Simulation summary

According to optB88-vdW//r2SCAN+rVV10, bis(ethylcyclopentadienyl)ruthenium adsorbed on a full inhibitor layer of 1,3-diisopropylimidazol-2-ylidene (bound by IiPr → C9H15N2* + ½ H2; 1.9 per nm²), less one molecule per cell, on pristine Ru(0001) (1.57 nm² of surface per supercell) (remark: not checked against measurements) has a molecular E_ads, negative for exothermic adsorption of -0.76 eV.
At the r2SCAN+rVV10 level, the reaction MoO2Cl2 → MoO2Cl* + Cl* at a full inhibitor layer of benzaldehyde (bound by benzaldehyde → benzaldehyde*; 2.2 per nm²), less one molecule per cell, on clean TiN(100) surface (1.78 nm² of surface per supercell) shows a QTAIM charge of the reacting Ti atom at the transition state of 1.86 e, a QTAIM charge of the reacting Mo atom at the transition state of 1.70 e and a QTAIM charge of the reacting Cl atom at the transition state of -0.69 e.
At the transition-state theory on r2SCAN+rVV10 level, the reaction O-H* + MoCl5 → O-MoCl4* + HCl at a full inhibitor layer of octylphosphonic acid (bound by OctPO3H2 + OH* → PC8H18O3* + H2O; 4.1 per nm²), less one molecule per cell, on amorphous SiO2 with 4.1 OH per nm² (1.45 nm² cell, gas at 10 Pa) (remark: not checked against measurements; an unconfirmed saddle; one patch of a glass that a learned potential made; the reference layer relaxed to a lower form; the slab has a lower form; with estimated vibrations) shows an Arrhenius activation energy referenced to the adsorbed state at 400 °C of 1.02 eV, a log10(ν / s⁻¹) of the reaction out of the adsorbed state at 400 °C of 11.8, a base-10 logarithm of the unimolecular rate constant from the adsorbed state in s⁻¹ at 400 °C of 4.1, a decadic logarithm of the reverse reaction rate constant, k in s⁻¹, at 400 °C of 1.4 and a log10 of the reactive sticking probability at 400 °C of -7.7.
At the transition-state theory on HSE06-D3(BJ)//r2SCAN+rVV10 level, the reaction Ru(EtCp)2 → C14H17Ru* + H* (by C-H scission; Ru(EtCp)2 = bis(ethylcyclopentadienyl)ruthenium) at a full inhibitor layer of acetic acid (bound by AcOH + OH* → C2H3O2* + H2O; 4.1 per nm²) on amorphous MoO3 with 4.1 × 10¹⁴ OH/cm² (model of Mo native oxide) (1.46 nm² periodic slab, gas held at 10 Pa) (remark: not checked against measurements; a structure isn't fully relaxed; one patch of a glass that a learned potential made; other bonds change too; the reference layer relaxed to a lower form; with estimated vibrations) shows a decadic logarithm of the reverse reaction rate constant, k in s⁻¹, at 250 °C of 6.7.
According to transition-state theory on optB88-vdW//r2SCAN+rVV10, the reaction HfCp2Me2 → Hf(C5H5)2Me* + Me* (HfCp2Me2 = bis(cyclopentadienyl)dimethylhafnium) at a full inhibitor layer of aniline (bound by aniline → C6H6N* + ½ H2; 2.7 per nm²) on pristine W(110) (1.48 nm² periodic slab, gas held at 10 Pa) (remark: not checked against measurements; from a constrained structure, not a true saddle; its electronic state is in doubt; the final products' energy is unknown; with estimated vibrations) has a common logarithm of the net per-site reaction rate in s⁻¹ at 150 °C, competition from other reactions ignored of -29.7, a common logarithm of the net per-site reaction rate in s⁻¹ at 250 °C, competition from other reactions ignored of -24.8 and a common logarithm of the net per-site reaction rate in s⁻¹ at 350 °C, competition from other reactions ignored of -21.4.
At the transition-state theory on r2SCAN+rVV10 level, the reaction Hf(NMe2)4 → HfC8H24N4(H)* (in which the surface's O-H bond parts, with what it took from the surface in brackets; Hf(NMe2)4 = tetrakis(dimethylamido)hafnium) at a full inhibitor layer of benzoic acid (bound by PhCOOH + OH* → C7H5O2* + H2O; 5.0 per nm²) on amorphous HfO2 with 6.7 OH per nm² (1.19 nm² cell, gas at 10 Pa) (remark: not checked against measurements; a surface atom is drawn up, over an unknown barrier; from a constrained structure, not a true saddle; one patch of a glass that a learned potential made; the final products' energy is unknown; with estimated vibrations) shows a common logarithm of the net per-site reaction rate in s⁻¹ at 150 °C, competition from other reactions ignored of -44.7, a common logarithm of the net per-site reaction rate in s⁻¹ at 250 °C, competition from other reactions ignored of -37.2 and a common logarithm of the net per-site reaction rate in s⁻¹ at 350 °C, competition from other reactions ignored of -32.0.
At the transition-state theory on r2SCAN+rVV10 level, MoCl5 adsorbed on a full inhibitor layer of butanal (bound by butanal + H* → C4H9O*; 3.0 per nm²), less one molecule per cell, on hydroxylated m-ZrO2(-111), bridging OH coverage 4.5 nm⁻² (1.33 nm² of surface per supercell) (remark: not checked against measurements; with estimated vibrations) shows an activation energy for molecular desorption from the Arrhenius equation at 400 °C of 1.47 eV, a log10 of the prefactor of molecular desorption in s⁻¹ at 400 °C of 17.8, a log10 of the molecular desorption rate constant in s⁻¹ at 250 °C of 3.6, a log10 of the molecular desorption rate constant in s⁻¹ at 400 °C of 6.8 and a log10 of the molecular desorption rate constant in s⁻¹ at 550 °C of 8.7.
According to optB88-vdW//r2SCAN+rVV10, the reaction butanal → C4H7O* + H* (by C-H scission, with the H going to the surface's N) on clean distorted cubic-phase TaN(100) (1.54 nm² of surface per supercell) (remark: r2SCAN+rVV10 missed its lab check on barriers; a bond of the adsorbed molecule is much longer than in the gas; its electronic state is in doubt; the ideal slab's distortion is peculiar to this cell) has an activation energy from the adsorbed state of 1.29 eV.
According to optB88-vdW//r2SCAN+rVV10, Si(NCO)4 adsorbed on a full inhibitor layer of aniline (bound by aniline → C6H6N* + ½ H2; 5.4 per nm²) on pristine Cu(111) (1.48 nm² of surface per supercell) (remark: not checked against measurements) has a molecular E_ads, negative for exothermic adsorption of -0.57 eV.
According to transition-state theory on r2SCAN+rVV10, Mo(CO)6 adsorbed on a full inhibitor layer of acetic acid (bound by AcOH → C2H3O* + O* + ½ H2; 3.9 per nm²) on pristine Mo(110) (1.54 nm² of surface per supercell) (remark: not checked against measurements; with estimated vibrations) has an activation energy for molecular desorption from the Arrhenius equation at 250 °C of 0.46 eV, a log10 of the prefactor of molecular desorption in s⁻¹ at 250 °C of 16.4, a log10 of the molecular desorption rate constant in s⁻¹ at 150 °C of 10.9, a log10 of the molecular desorption rate constant in s⁻¹ at 250 °C of 12.0 and a log10 of the molecular desorption rate constant in s⁻¹ at 350 °C of 12.7.
According to HSE06-D3(BJ)//r2SCAN+rVV10, the reaction O-H* + Ru(EtCp)2 → O-Ru(EtCp)* + EtCpH (Ru(EtCp)2 = bis(ethylcyclopentadienyl)ruthenium) on hydroxylated rutile SnO2(110), with 4.7 terminal OH and 4.7 bridging OH per nm² (1.29 nm² of surface per supercell) (remark: r2SCAN+rVV10 missed its lab check on barriers; an electron probably moves on adsorption; sensitive to the slab's thickness) has an activation energy from the adsorbed state of 2.49 eV.
According to transition-state theory on HSE06-D3(BJ)//r2SCAN+rVV10, the reaction HfCl4 → HfCl3* + Cl* at a full inhibitor layer of butanethiol (bound by BuSH + OH* → C4H9S* + H2O; 5.7 per nm²), less one molecule per cell, on wurtzite CoO(0001) with 5.7 bridging OH per nm² (a model of cobalt's native oxide) (1.40 nm² cell, gas at 10 Pa) (remark: not checked against measurements; from a constrained structure, not a true saddle; the top may be a constrained point on the way into the layer; the top of the way in, as none of the reaction's own was located; with estimated vibrations) has a base-10 logarithm of the unimolecular rate constant from the adsorbed state in s⁻¹ at 250 °C of -2.8.
According to transition-state theory on ωB97M-V//r2SCAN+rVV10, tricarbonyl(trimethylenemethane)ruthenium adsorbed on a full inhibitor layer of aniline (bound by aniline → C6H6N* + H*; 2.7 per nm²) on bare amorphous Al2O3 (1.11 nm² cell, gas at 10 Pa) (remark: not checked against measurements; one patch of a glass that a learned potential made; with estimated vibrations) has a log10 of the equilibrium site occupancy (fraction of sites) by the intact molecule at 250 °C, neglecting reactions of -3.7.
According to transition-state theory on r2SCAN+rVV10, MoO2Cl2 adsorbed on a full inhibitor layer of pyridine (bound by pyridine → C5H4N* + ½ H2; 4.2 per nm²), less one molecule per cell, on bare Pt(111) (1.67 nm² cell, gas at 10 Pa) (remark: not checked against measurements; with estimated vibrations) has a log10 of the equilibrium site occupancy (fraction of sites) by the intact molecule at 400 °C, neglecting reactions of -1.2.
At the transition-state theory on rev-vdW-DF2//r2SCAN+rVV10 level, the reaction O-H* + Ru(EtCp)2 → O-Ru(EtCp)* + EtCpH (Ru(EtCp)2 = bis(ethylcyclopentadienyl)ruthenium) at a full inhibitor layer of butanethiol (bound by BuSH + OH* → C4H9S* + H2O; 5.8 per nm²) on (0001) facet of hexagonal La2O3 bearing 10.0 hydroxyl (OH) groups per square nanometer (1.20 nm² periodic slab, gas held at 10 Pa) (remark: not checked against measurements; crowded by its periodic images; from a constrained structure, not a true saddle; the slab has a lower form; the surface has many forms, and lower ones may exist; with estimated vibrations) shows a base-10 logarithm of the unimolecular rate constant from the adsorbed state in s⁻¹ at 250 °C of -108.9.
At the r2SCAN+rVV10 level, the reaction O-H* + HfCp(OMe)3 → O-Hf(OMe)3* + CpH (HfCp(OMe)3 = (cyclopentadienyl)trimethoxohafnium) on disordered RuO2 layer on Ru(0001), with 3.8 OH per nm² (a model of ruthenium's native oxide) (1.57 nm² of surface per supercell) (remark: one patch of a glass that a learned potential made) shows a QTAIM charge of the reacting H atom at the transition state of 0.33 e and a QTAIM charge of the reacting Hf atom at the transition state of 2.55 e.
According to transition-state theory on HSE06-D3(BJ)//r2SCAN+rVV10, the reaction MoF6 → MoF5* + F* (opening one of the surface's Si-Ge bonds) on Si0.5Ge0.5(100)-(2×1):H (1 H per dimer atom) (1.22 nm² periodic slab, gas held at 10 Pa) (remark: r2SCAN+rVV10 missed its lab check on sticking probabilities; a spin crossing wasn't calculated; an electron probably moves on adsorption; from a constrained structure, not a true saddle; its electronic state is in doubt; one random arrangement of the alloy; the path was followed in a higher electronic state; with estimated vibrations) has a base-10 logarithm of the unimolecular rate constant from the adsorbed state in s⁻¹ at 250 °C of 6.7.
According to optB88-vdW//r2SCAN+rVV10, RuO4 adsorbed on amorphous InGaZnO4 film surface with an areal OH density of 6.9/nm² (1.16 nm² of surface per supercell) (remark: not checked against measurements; one patch of a glass that a learned potential made; the slab has a lower form) has a molecular E_ads, negative for exothermic adsorption of -0.82 eV.
According to RPBE//r2SCAN+rVV10, the reaction RuCp2 → C10H9Ru* + H* (by C-H scission; RuCp2 = bis(cyclopentadienyl)ruthenium) on pristine Ir(111) (1.02 nm² of surface per supercell) (remark: r2SCAN+rVV10 missed its lab check on barriers; a higher saddle may lie on the way) has an apparent barrier (transition state vs. separated reactants) of 1.81 eV.
According to transition-state theory on r2SCAN+rVV10, the reaction Si(nPr)(OMe)3 → Si(nPr)(OMe)2* + OMe* (Si(nPr)(OMe)3 = trimethoxy(propyl)silane) on amorphous WO3 with 4.1 OH per nm² (a model of tungsten's native oxide) (1.46 nm² cell, gas at 10 Pa) (remark: this method missed its lab check on sticking probabilities; a higher saddle may lie on the way; an unconfirmed saddle; from a constrained structure, not a true saddle; one patch of a glass that a learned potential made; with estimated vibrations) has a log10(ν / s⁻¹) of the reaction out of the adsorbed state at 250 °C of 11.2 and a base-10 logarithm of the unimolecular rate constant from the adsorbed state in s⁻¹ at 250 °C of 1.4.
At the transition-state theory on ωB97M-V//r2SCAN+rVV10 level, the reaction N-H* + Rh(acac)3 → N-Rh(acac)2* + Hacac (Rh(acac)3 = tris(acetylacetonato)rhodium) on a-Si3N4 with an areal density of 4.3 per nm² for NH2 and 4.3 per nm² for NH (2.33 nm² periodic slab, gas held at 10 Pa) (remark: r2SCAN+rVV10 missed its lab check on sticking probabilities; a lower path may exist; its edge-sharing tetrahedra may be unusually reactive; one patch of a glass that a learned potential made; the slab has a lower form) shows a common logarithm of the net per-site reaction rate in s⁻¹ at 150 °C, competition from other reactions ignored of -10.4, a common logarithm of the net per-site reaction rate in s⁻¹ at 250 °C, competition from other reactions ignored of -8.4, a common logarithm of the net per-site reaction rate in s⁻¹ at 350 °C, competition from other reactions ignored of -7.4 and a common logarithm of the net per-site reaction rate in s⁻¹ at 450 °C, competition from other reactions ignored of -6.8.